Relaxed structures from a DFT study of W on Si's site near the interface of SiO2 on Si(001) (model 3)

They can include metastable forms and reference structures, such as a clean host or a free molecule. Learned potentials proposed many of the starting structures, and made any amorphous part.

A periodic cell (H6O69Si132W), relaxed in HSE06:
208
Lattice="10.8886 0 0 0 10.8886 0 0.5359 0.1607 30.0152" pbc="T T T"
O 2.724 8.134 0.27
O 8.393 2.872 0.36
Si 1.295 1.229 0.723
Si 7.312 1.7 0.687
Si 4.291 4.341 0.738
Si 1.554 7.084 0.702
Si 9.105 9.134 0.75
Si 3.867 9.235 0.654
Si 7.449 7.4 0.796
Si 9.545 3.885 0.909
Si 5.607 2.8 1.94
Si 2.841 0.016 1.983
Si 8.252 0.022 2.037
Si 2.786 5.547 2.035
Si 8.347 5.578 2.016
Si 5.576 8.239 1.957
Si 10.908 8.247 2.018
Si 0.124 2.647 2.187
Si 4.231 1.411 3.305
Si 6.94 4.176 3.338
Si 1.503 4.109 3.401
Si 9.69 6.839 3.448
Si 4.224 6.868 3.361
Si 1.439 9.587 3.365
Si 6.835 9.621 3.396
Si 9.623 1.307 3.474
Si 2.878 2.748 4.718
Si 8.271 2.771 4.717
Si 5.562 5.489 4.724
Si 2.835 8.222 4.7
Si 8.254 8.224 4.715
Si 5.526 0.082 4.761
Si 0.149 5.462 4.775
Si 0.119 10.886 4.803
Si 1.49 1.398 6.09
Si 6.918 1.426 6.098
Si 4.219 4.119 6.088
Si 9.648 4.099 6.095
Si 1.514 6.842 6.093
Si 6.918 6.853 6.089
Si 9.623 9.536 6.119
Si 4.169 9.579 6.089
Si 8.286 5.471 7.431
Si 5.543 8.213 7.439
Si 11.007 8.175 7.443
Si 8.277 0.044 7.452
Si 11.009 2.742 7.454
Si 5.569 2.772 7.457
Si 2.861 5.477 7.454
Si 2.823 10.925 7.458
Si 4.196 1.406 8.786
Si 9.644 1.385 8.828
Si 1.493 4.101 8.798
Si 6.939 4.119 8.813
Si 4.211 6.843 8.825
Si 9.659 6.809 8.793
Si 1.464 9.547 8.803
Si 6.903 9.573 8.802
Si 5.536 0.061 10.148
Si 11.017 5.445 10.149
Si 8.277 8.173 10.112
Si 2.86 2.751 10.163
Si 8.281 2.752 10.188
Si 5.586 5.474 10.169
Si 2.827 8.202 10.172
Si 11.005 10.896 10.172
Si 1.509 1.369 11.505
Si 6.87 1.412 11.539
Si 4.235 4.107 11.528
Si 9.669 4.104 11.534
Si 1.491 6.786 11.511
Si 6.954 6.83 11.52
Si 9.615 9.51 11.483
Si 4.18 9.603 11.512
Si 11.049 2.72 12.843
Si 10.951 8.102 12.819
Si 5.567 8.231 12.796
Si 8.207 10.853 12.799
Si 2.898 5.463 12.88
Si 8.311 5.465 12.903
Si 2.84 10.936 12.933
Si 5.549 2.784 12.972
Si 9.596 1.323 14.055
Si 1.425 9.448 14.117
Si 1.554 4.059 14.206
Si 4.273 6.901 14.189
Si 6.876 9.526 14.233
Si 6.959 4.167 14.323
Si 9.653 6.798 14.309
Si 4.189 1.416 14.366
Si 10.869 10.751 15.375
Si 8.366 2.681 15.508
Si 2.813 8.184 15.505
Si 11.094 5.392 15.558
Si 5.749 5.757 15.631
Si 8.239 8.183 15.617
Si 5.571 10.901 15.649
Si 3.022 2.971 15.742
O 1.038 0.852 16.139
Si 10.102 3.65 16.749
Si 4.199 4.624 16.842
Si 7.253 1.147 16.891
Si 1.781 6.561 16.856
Si 4.011 9.628 16.88
Si 9.378 9.746 16.872
Si 0.8 2.009 17.245
O 2.313 2.606 17.23
Si 6.905 7.114 17.234
O 3 5.609 17.394
O 8.334 10.905 17.399
H 3.108 10.559 17.609
O 4.994 3.999 18.116
H 9.703 4.046 18.111
O 6.718 1.979 18.187
O 1.053 7.204 18.158
O 9.97 8.98 18.196
Si 5.393 8.528 18.369
O 11.167 1.267 18.584
O 7.539 4.422 18.849
Si 6.286 3.386 18.852
O 9.545 6.425 18.915
Si 10.6 7.665 18.913
Si 7.979 5.98 19.094
O 6.011 9.796 19.233
O 4.798 7.499 19.51
Si 10.904 1.228 20.172
O 5.825 3.105 20.359
O 11.038 8.103 20.404
O 9.323 1.162 20.564
O 4.674 0.76 20.727
O 7.73 6.22 20.692
Si 5.662 10.375 20.71
O 0.683 10.745 20.735
O 0.656 2.577 20.751
O 3.251 2.919 21.009
Si 4.598 7.638 21.115
Si 4.716 2.304 21.211
Si 10.926 9.396 21.364
O 7.036 10.861 21.384
O 1.609 4.924 21.487
O 3.083 7.201 21.454
O 4.924 9.177 21.521
Si 1.799 3.302 21.616
O 9.345 9.654 21.611
Si 8.594 0.195 21.653
O 5.572 6.678 21.961
Si 7.034 6.029 22.144
Si 2.404 6.039 22.344
O 6.948 4.483 22.633
O 5.21 2.454 22.747
O 0.775 9.111 22.761
O 8.76 0.823 23.123
O 1.591 2.757 23.115
O 3.57 5.219 23.111
O 7.797 6.835 23.319
O 1.495 6.708 23.489
Si 6.196 3.415 23.6
H 2.019 3.197 23.855
Si 0.71 8.034 23.957
O 10.095 7.585 24.234
O 7.208 2.471 24.427
Si 8.108 1.138 24.555
O 5.34 4.237 24.703
Si 3.964 5.07 24.659
Si 8.648 7.085 24.663
O 7.224 10.749 25.059
O 2.734 4.214 25.288
O 4.145 6.512 25.342
O 1.317 8.682 25.287
O 8.754 5.714 25.53
O 9.324 1.428 25.573
O 8.009 8.253 25.582
O 5.493 8.776 25.804
H 2.865 10.582 25.905
Si 6.975 9.424 25.96
O 0.731 2.726 26.156
Si 4.561 7.609 26.456
Si 2.153 9.423 26.453
Si 1.995 3.621 26.594
Si 10.162 2.225 26.688
Si 8.963 5.155 27.036
O 3.228 8.329 27.014
O 9.352 3.579 27.074
O 3.07 2.691 27.358
O 1.594 4.866 27.525
O 7.146 9.875 27.534
O 5.309 4.113 27.591
O 5.37 6.803 27.606
O 1.144 9.937 27.613
O 10.146 6.026 27.747
O 7.591 5.368 27.849
O 10.424 1.17 27.894
Si 6.029 5.447 28.197
Si 4.329 3.026 28.296
W 6.2 0.178 28.612
Si 0.576 5.555 28.568
Si 11.04 10.733 28.608
O 5.034 1.631 28.677
O 7.57 1.29 29.167
O 9.913 9.707 29.175
O 4.871 9.903 29.163
O 1.354 6.737 29.337
H 7.708 7.3 29.383
H 2.373 2.186 29.649
O 10.992 4.463 29.643
O 3.864 3.728 29.676
O 5.82 5.433 29.812
O 0.89 0.279 29.978

A periodic cell (H6O69Si132W, net moment 2 μB), relaxed in HSE06:
208
Lattice="10.8886 0 0 0 10.8886 0 0.5359 0.1607 30.0152" pbc="T T T"
O 2.738 8.149 0.286
O 8.373 2.834 0.394
Si 4.393 4.19 0.666
Si 1.564 7.08 0.693
Si 3.857 9.254 0.744
Si 1.303 1.3 0.766
Si 7.234 1.749 0.839
Si 7.454 7.409 0.831
Si 9.124 9.149 0.791
Si 9.511 3.87 0.937
Si 2.786 5.426 1.909
Si 2.816 0.045 2.041
Si 0.045 8.245 2.045
Si 5.566 8.208 2.01
Si 8.236 0.016 2.084
Si 5.65 2.875 2.138
Si 8.344 5.582 2.055
Si 0.076 2.636 2.24
Si 4.195 6.777 3.32
Si 4.222 1.425 3.372
Si 1.497 4.1 3.396
Si 1.435 9.591 3.409
Si 6.827 9.604 3.438
Si 9.595 1.294 3.529
Si 6.98 4.233 3.47
Si 9.7 6.845 3.471
Si 2.837 8.177 4.684
Si 8.255 8.217 4.746
Si 5.523 0.074 4.799
Si 2.856 2.756 4.754
Si 8.281 2.769 4.791
Si 0.159 5.457 4.787
Si 5.542 5.511 4.786
Si 0.108 10.881 4.846
Si 1.481 1.397 6.124
Si 6.91 1.418 6.142
Si 4.208 4.115 6.125
Si 9.671 4.099 6.134
Si 1.515 6.835 6.111
Si 6.911 6.866 6.131
Si 4.164 9.547 6.094
Si 9.616 9.528 6.155
Si 11.015 2.739 7.496
Si 5.558 2.765 7.489
Si 2.855 5.476 7.484
Si 8.284 5.467 7.452
Si 5.541 8.22 7.476
Si 11.006 8.166 7.464
Si 2.82 10.904 7.465
Si 8.273 10.927 7.487
Si 4.187 1.388 8.804
Si 1.496 4.098 8.832
Si 6.938 4.113 8.833
Si 4.21 6.84 8.849
Si 9.656 6.802 8.814
Si 1.461 9.539 8.821
Si 6.9 9.574 8.837
Si 9.642 1.381 8.856
Si 8.276 8.168 10.134
Si 5.532 0.06 10.174
Si 2.86 2.74 10.185
Si 8.278 2.748 10.208
Si 11.012 5.439 10.17
Si 5.586 5.468 10.188
Si 2.825 8.198 10.19
Si 11.005 10.889 10.191
Si 1.506 1.361 11.525
Si 4.238 4.097 11.544
Si 1.489 6.782 11.525
Si 6.954 6.822 11.538
Si 9.616 9.505 11.502
Si 4.176 9.598 11.529
Si 6.868 1.41 11.557
Si 9.666 4.098 11.553
Si 10.951 8.095 12.833
Si 5.564 8.224 12.808
Si 8.206 10.85 12.812
Si 11.044 2.713 12.859
Si 2.896 5.457 12.888
Si 8.31 5.457 12.92
Si 2.838 10.93 12.95
Si 5.553 2.78 12.989
Si 9.593 1.318 14.071
Si 1.425 9.439 14.129
Si 1.551 4.055 14.213
Si 4.268 6.894 14.196
Si 6.875 9.52 14.239
Si 6.96 4.16 14.339
Si 9.655 6.79 14.32
Si 4.192 1.408 14.373
Si 10.873 10.747 15.383
Si 8.367 2.676 15.527
Si 2.813 8.177 15.517
Si 11.094 5.386 15.57
Si 5.747 5.755 15.632
Si 8.245 8.182 15.616
Si 3.03 2.971 15.736
Si 5.571 10.891 15.655
O 1.053 0.849 16.13
Si 10.111 3.639 16.761
Si 4.199 4.622 16.842
Si 7.251 1.133 16.898
Si 1.782 6.556 16.866
Si 4.013 9.621 16.89
Si 9.382 9.74 16.878
Si 0.82 2.004 17.237
O 2.331 2.603 17.226
Si 6.906 7.11 17.22
O 3.001 5.602 17.402
O 8.335 10.896 17.406
H 3.113 10.551 17.623
O 4.988 3.982 18.11
H 9.731 4.024 18.131
O 6.701 1.951 18.195
O 1.056 7.197 18.171
O 9.97 8.968 18.199
Si 5.402 8.52 18.372
O 11.206 1.259 18.578
Si 6.279 3.368 18.845
O 7.539 4.395 18.81
O 9.544 6.407 18.895
Si 10.594 7.65 18.914
Si 7.976 5.955 19.051
O 6.026 9.784 19.236
O 4.807 7.49 19.511
Si 10.913 1.218 20.158
O 5.816 3.099 20.353
O 11.017 8.087 20.41
O 9.32 1.142 20.498
O 7.698 6.194 20.639
O 4.671 0.75 20.711
Si 5.666 10.37 20.708
O 0.682 10.732 20.727
O 0.642 2.564 20.769
O 3.238 2.904 20.996
Si 4.604 7.633 21.115
Si 4.705 2.293 21.2
Si 10.917 9.389 21.36
O 7.035 10.87 21.385
O 1.612 4.911 21.504
O 3.093 7.182 21.451
O 4.926 9.173 21.519
Si 8.6 0.209 21.619
Si 1.795 3.288 21.625
O 9.339 9.66 21.614
O 5.582 6.682 21.968
Si 7.032 5.997 22.099
Si 2.416 6.027 22.354
O 6.921 4.457 22.587
O 5.186 2.438 22.739
O 0.775 9.107 22.752
O 8.807 0.898 23.057
O 1.603 2.74 23.126
O 3.57 5.212 23.138
O 7.87 6.767 23.237
O 1.519 6.713 23.495
Si 6.176 3.408 23.577
H 2.022 3.185 23.867
Si 0.723 8.034 23.95
O 10.12 7.558 24.232
O 7.209 2.481 24.392
Si 8.127 1.161 24.487
Si 8.668 7.038 24.603
O 5.34 4.236 24.689
Si 3.962 5.067 24.69
O 7.244 10.74 24.901
O 2.732 4.216 25.329
O 1.318 8.698 25.276
O 4.135 6.514 25.372
O 7.969 8.216 25.45
O 9.315 1.442 25.543
O 8.757 5.694 25.509
O 5.461 8.815 25.652
Si 6.967 9.414 25.788
H 2.801 10.664 25.863
O 0.714 2.742 26.19
Si 4.561 7.681 26.405
Si 2.133 9.485 26.424
Si 1.982 3.636 26.639
Si 10.133 2.239 26.678
Si 8.921 5.156 27.028
O 3.253 8.434 26.983
O 9.306 3.58 27.074
O 7.188 9.859 27.343
O 3.035 2.721 27.437
O 5.108 4.372 27.44
O 5.395 1.694 27.623
O 1.549 4.889 27.55
O 5.417 6.984 27.597
O 1.113 9.97 27.586
O 7.528 5.378 27.803
O 10.088 6.025 27.771
O 10.347 1.176 27.886
Si 4.523 2.969 28.024
Si 5.967 5.559 28.139
W 6.209 11.027 28.427
Si 0.527 5.573 28.589
Si 11.042 10.779 28.604
O 9.942 9.759 29.23
O 1.312 6.77 29.339
O 4.922 10.039 29.332
H 7.721 7.293 29.417
O 7.121 1.445 29.45
O 4.416 3.204 29.628
O 10.957 4.487 29.681
O 5.75 5.445 29.75
H 2.426 2.401 29.83
O 0.971 0.386 29.9

A periodic cell (H6O69Si132W, charge -1, net moment 1 μB), relaxed in HSE06:
208
Lattice="10.8886 0 0 0 10.8886 0 0.5359 0.1607 30.0152" pbc="T T T"
O 8.29 2.715 0.229
O 2.828 8.234 0.181
Si 7.115 1.57 0.585
Si 1.658 7.174 0.647
Si 1.322 1.222 0.735
Si 4.306 4.383 0.734
Si 4 9.307 0.682
Si 9.409 3.763 0.807
Si 7.436 7.397 0.816
Si 9.101 9.144 0.765
Si 5.579 2.798 1.948
Si 8.196 0.027 2.028
Si 8.309 5.515 1.969
Si 2.808 5.602 2.026
Si 5.574 8.199 2.036
Si 0.054 8.255 1.981
Si 2.842 10.889 2.015
Si 0.062 2.631 2.132
Si 4.208 1.422 3.318
Si 1.471 4.118 3.33
Si 6.905 4.165 3.343
Si 9.697 6.802 3.372
Si 4.221 6.854 3.419
Si 1.432 9.583 3.379
Si 6.839 9.607 3.421
Si 9.59 1.296 3.455
Si 2.837 2.762 4.69
Si 8.253 2.765 4.708
Si 0.14 5.455 4.743
Si 2.823 8.222 4.72
Si 8.272 8.192 4.685
Si 5.516 0.083 4.761
Si 5.554 5.469 4.755
Si 0.094 10.884 4.794
Si 1.468 1.402 6.075
Si 6.908 1.42 6.097
Si 4.191 4.103 6.088
Si 9.639 4.096 6.075
Si 1.497 6.829 6.086
Si 6.922 6.848 6.083
Si 9.616 9.516 6.107
Si 4.162 9.584 6.094
Si 2.809 0.042 7.448
Si 10.994 2.741 7.445
Si 8.283 5.465 7.425
Si 5.543 8.211 7.431
Si 10.999 8.166 7.438
Si 8.267 10.917 7.44
Si 5.551 2.761 7.453
Si 2.846 5.471 7.452
Si 4.184 1.399 8.786
Si 9.634 1.376 8.815
Si 1.48 4.095 8.795
Si 6.928 4.113 8.801
Si 4.206 6.839 8.813
Si 9.651 6.802 8.79
Si 1.456 9.544 8.793
Si 6.896 9.568 8.8
Si 5.528 0.055 10.146
Si 11.009 5.44 10.146
Si 8.27 8.168 10.108
Si 2.851 2.748 10.16
Si 8.271 2.744 10.175
Si 5.58 5.47 10.16
Si 2.823 8.2 10.16
Si 10.997 10.891 10.163
Si 1.502 1.363 11.499
Si 6.863 1.408 11.533
Si 4.23 4.103 11.52
Si 9.66 4.097 11.525
Si 1.488 6.785 11.502
Si 6.948 6.824 11.514
Si 9.61 9.507 11.477
Si 4.174 9.596 11.507
Si 11.042 2.716 12.835
Si 10.947 8.099 12.811
Si 5.562 8.226 12.791
Si 8.203 10.851 12.793
Si 2.895 5.462 12.872
Si 8.305 5.459 12.896
Si 2.834 10.932 12.927
Si 5.545 2.781 12.966
Si 9.593 1.319 14.05
Si 1.421 9.444 14.111
Si 1.55 4.057 14.195
Si 4.271 6.895 14.183
Si 6.872 9.523 14.227
Si 6.955 4.163 14.319
Si 9.65 6.793 14.3
Si 4.186 1.41 14.358
Si 10.867 10.749 15.37
Si 8.364 2.678 15.503
Si 2.81 8.179 15.497
Si 11.091 5.389 15.55
Si 5.75 5.757 15.628
Si 8.238 8.181 15.608
Si 5.567 10.895 15.645
Si 3.024 2.972 15.728
O 1.037 0.846 16.139
Si 10.103 3.645 16.742
Si 4.202 4.621 16.836
Si 1.781 6.558 16.848
Si 7.25 1.143 16.885
Si 4.007 9.619 16.876
Si 9.376 9.742 16.864
Si 0.805 2.009 17.238
O 2.318 2.607 17.216
Si 6.907 7.115 17.228
O 2.999 5.605 17.387
O 8.332 10.902 17.391
H 3.103 10.551 17.603
O 4.993 3.992 18.11
H 9.711 4.04 18.105
O 1.056 7.205 18.149
O 6.717 1.976 18.18
O 9.973 8.978 18.185
Si 5.392 8.524 18.366
O 11.184 1.283 18.586
Si 6.29 3.385 18.845
O 7.544 4.422 18.821
O 9.552 6.423 18.899
Si 10.604 7.666 18.907
Si 7.985 5.978 19.082
O 6.004 9.802 19.215
O 4.813 7.494 19.511
Si 10.93 1.231 20.176
O 5.846 3.113 20.356
O 11.045 8.105 20.394
O 9.348 1.162 20.557
O 4.702 0.769 20.73
O 7.739 6.21 20.676
Si 5.679 10.377 20.702
O 0.711 10.74 20.717
O 0.69 2.571 20.765
O 3.281 2.921 21.015
Si 4.619 7.638 21.121
Si 4.747 2.311 21.224
O 7.067 10.845 21.348
Si 10.952 9.398 21.362
O 1.644 4.917 21.507
O 3.108 7.192 21.459
O 4.935 9.181 21.509
Si 1.833 3.297 21.637
O 9.376 9.663 21.618
Si 8.616 0.201 21.655
O 5.606 6.692 21.965
Si 7.065 6.033 22.147
Si 2.435 6.037 22.367
O 6.969 4.49 22.633
O 0.826 9.113 22.742
O 5.245 2.462 22.752
O 8.758 0.848 23.106
O 1.636 2.745 23.131
O 3.6 5.237 23.145
O 7.863 6.841 23.288
O 1.506 6.71 23.488
Si 6.229 3.424 23.617
H 2.031 3.195 23.885
Si 0.749 8.053 23.957
O 10.129 7.636 24.234
O 7.246 2.486 24.429
Si 8.146 1.15 24.572
O 5.369 4.25 24.71
Si 3.991 5.079 24.701
Si 8.684 7.111 24.656
O 7.277 10.751 25.047
O 2.757 4.218 25.311
O 1.396 8.697 25.264
O 4.164 6.517 25.389
O 9.434 1.46 25.486
O 8.803 5.737 25.51
O 8.026 8.26 25.56
O 5.522 8.786 25.744
H 2.872 10.632 25.933
Si 7.005 9.439 25.988
O 0.791 2.69 26.171
Si 4.614 7.649 26.466
Si 2.187 9.447 26.46
Si 2.03 3.606 26.624
Si 10.19 2.233 26.674
O 9.455 3.633 27.035
Si 9.01 5.188 27.023
O 3.284 8.383 27.03
O 3.12 2.702 27.386
O 1.593 4.846 27.548
O 7.143 9.848 27.528
O 7.491 1.638 27.573
O 5.288 4.215 27.573
O 5.437 6.872 27.625
O 1.131 9.912 27.596
O 10.182 6.08 27.739
O 7.633 5.386 27.834
O 10.432 1.169 27.88
Si 6.071 5.494 28.2
Si 4.369 3.097 28.33
W 6.592 0.549 28.529
Si 0.582 5.556 28.582
Si 11.051 10.738 28.597
O 5.118 1.789 28.799
O 9.924 9.731 29.197
O 1.407 6.714 29.352
H 7.667 7.36 29.399
O 5.385 10.149 29.521
O 10.903 4.464 29.619
H 2.465 2.218 29.726
O 3.826 3.875 29.655
O 5.884 5.445 29.822
O 0.954 0.288 29.933

A periodic cell (H6O69Si132W, charge -2), relaxed in HSE06:
208
Lattice="10.8886 0 0 0 10.8886 0 0.5359 0.1607 30.0152" pbc="T T T"
O 8.291 2.698 0.249
O 2.837 8.232 0.189
Si 7.121 1.554 0.626
Si 1.662 7.177 0.67
Si 4.003 9.303 0.717
Si 1.331 1.214 0.757
Si 9.409 3.752 0.829
Si 4.317 4.369 0.752
Si 7.442 7.397 0.839
Si 9.098 9.145 0.778
Si 5.579 2.808 1.984
Si 8.317 5.509 1.988
Si 2.811 5.589 2.03
Si 0.053 8.258 1.994
Si 2.844 10.881 2.044
Si 8.2 0.012 2.054
Si 0.065 2.621 2.148
Si 5.58 8.192 2.061
Si 4.208 1.418 3.343
Si 1.477 4.11 3.345
Si 6.914 4.17 3.371
Si 4.224 6.838 3.433
Si 9.703 6.8 3.388
Si 1.43 9.577 3.403
Si 6.84 9.601 3.448
Si 9.59 1.291 3.477
Si 2.845 2.76 4.709
Si 8.257 2.766 4.726
Si 2.826 8.213 4.731
Si 8.275 8.187 4.7
Si 5.516 0.079 4.779
Si 0.146 5.448 4.753
Si 5.56 5.463 4.776
Si 0.096 10.881 4.814
Si 1.472 1.402 6.092
Si 6.91 1.419 6.113
Si 4.193 4.103 6.108
Si 9.643 4.094 6.091
Si 1.5 6.824 6.099
Si 6.925 6.847 6.104
Si 9.613 9.512 6.124
Si 4.16 9.579 6.108
Si 8.289 5.461 7.435
Si 5.544 8.215 7.442
Si 11 8.163 7.444
Si 8.265 10.915 7.449
Si 10.992 2.741 7.455
Si 5.552 2.761 7.463
Si 2.847 5.468 7.462
Si 2.811 10.925 7.457
Si 4.185 1.396 8.792
Si 9.631 1.375 8.823
Si 1.481 4.092 8.804
Si 6.933 4.11 8.808
Si 4.206 6.839 8.82
Si 9.655 6.8 8.799
Si 1.457 9.54 8.799
Si 6.895 9.57 8.813
Si 5.527 0.057 10.146
Si 11.012 5.437 10.145
Si 8.272 8.168 10.102
Si 2.853 2.747 10.155
Si 8.273 2.742 10.175
Si 5.581 5.468 10.154
Si 2.823 8.201 10.158
Si 10.995 10.887 10.158
Si 1.502 1.361 11.489
Si 6.861 1.411 11.533
Si 4.232 4.101 11.513
Si 9.66 4.096 11.522
Si 1.49 6.783 11.5
Si 6.948 6.825 11.509
Si 9.609 9.505 11.473
Si 4.169 9.6 11.502
Si 11.044 2.715 12.816
Si 10.947 8.101 12.795
Si 5.562 8.229 12.771
Si 8.204 10.85 12.777
Si 2.9 5.459 12.856
Si 8.304 5.46 12.88
Si 2.831 10.932 12.912
Si 5.541 2.783 12.953
Si 9.597 1.317 14.032
Si 1.418 9.445 14.097
Si 1.555 4.053 14.175
Si 4.271 6.899 14.166
Si 6.868 9.525 14.209
Si 4.18 1.415 14.342
Si 6.954 4.163 14.301
Si 9.65 6.794 14.282
Si 10.861 10.746 15.349
Si 8.364 2.675 15.475
Si 11.094 5.39 15.523
Si 2.809 8.181 15.476
Si 5.748 5.757 15.605
Si 8.232 8.178 15.586
Si 5.565 10.9 15.622
Si 3.021 2.974 15.71
O 1.025 0.83 16.147
Si 10.098 3.65 16.713
Si 4.199 4.625 16.815
Si 1.78 6.558 16.824
Si 9.367 9.74 16.838
Si 7.251 1.145 16.861
Si 4.009 9.62 16.854
Si 0.796 2.015 17.219
O 2.311 2.607 17.201
Si 6.903 7.112 17.21
O 2.998 5.607 17.376
O 8.327 10.901 17.378
H 3.112 10.545 17.599
O 4.991 3.999 18.098
H 9.705 4.047 18.077
O 1.052 7.201 18.133
O 6.719 1.98 18.164
O 9.966 8.981 18.169
Si 5.392 8.523 18.345
O 11.177 1.31 18.585
Si 6.288 3.387 18.825
O 7.542 4.424 18.828
O 9.548 6.428 18.901
Si 10.601 7.669 18.883
Si 7.979 5.984 19.071
O 6.006 9.796 19.211
O 4.806 7.5 19.503
Si 10.922 1.242 20.168
O 5.84 3.11 20.339
O 11.044 8.112 20.374
O 9.343 1.172 20.565
O 4.697 0.765 20.722
O 7.738 6.215 20.674
Si 5.677 10.375 20.69
O 0.703 10.749 20.707
O 0.682 2.573 20.781
O 3.277 2.919 21.016
Si 4.617 7.642 21.108
Si 4.747 2.31 21.208
Si 10.947 9.401 21.341
O 7.06 10.851 21.347
O 1.643 4.92 21.507
O 3.105 7.199 21.457
O 4.935 9.183 21.508
Si 1.831 3.3 21.638
O 9.371 9.665 21.608
Si 8.61 0.202 21.651
O 5.599 6.694 21.958
Si 7.06 6.039 22.138
Si 2.431 6.044 22.362
O 6.963 4.497 22.633
O 5.248 2.459 22.738
O 0.819 9.117 22.726
O 8.749 0.835 23.112
O 1.642 2.754 23.137
O 3.594 5.246 23.145
O 7.847 6.845 23.294
O 1.497 6.716 23.481
Si 6.222 3.424 23.608
H 2.029 3.214 23.888
Si 0.74 8.061 23.943
O 10.118 7.649 24.221
O 7.241 2.491 24.426
Si 8.143 1.156 24.574
O 5.354 4.238 24.703
Si 3.986 5.085 24.699
Si 8.676 7.122 24.655
O 7.267 10.768 25.071
O 2.743 4.243 25.315
O 1.387 8.706 25.252
O 4.178 6.522 25.383
O 9.426 1.471 25.492
O 8.805 5.755 25.517
O 8.022 8.276 25.559
O 5.517 8.796 25.755
H 2.866 10.631 25.929
Si 6.999 9.448 25.998
O 0.779 2.711 26.17
Si 4.61 7.653 26.469
Si 2.176 9.448 26.456
Si 2.018 3.623 26.629
Si 10.182 2.241 26.686
O 9.445 3.645 27.034
Si 9.011 5.202 27.031
O 3.271 8.378 27.019
O 3.117 2.716 27.372
O 7.135 9.845 27.546
O 5.294 4.227 27.561
O 1.591 4.854 27.565
O 5.43 6.88 27.63
O 1.123 9.91 27.59
O 7.616 1.59 27.684
O 10.185 6.089 27.745
O 7.63 5.402 27.832
O 10.455 1.174 27.879
Si 6.07 5.504 28.209
Si 4.385 3.092 28.297
W 6.611 0.527 28.567
O 5.141 1.742 28.647
Si 0.577 5.561 28.604
Si 11.057 10.739 28.607
O 9.928 9.736 29.203
O 1.407 6.713 29.37
H 7.666 7.353 29.424
O 10.886 4.46 29.621
O 5.39 10.162 29.555
H 2.481 2.206 29.748
O 3.88 3.805 29.662
O 5.876 5.443 29.823
O 0.973 0.285 29.931
